Computed values

We ran r²SCAN on an ω-IrCu₂Al₇(103) slab and found that its E_surf is 1.5 J m⁻².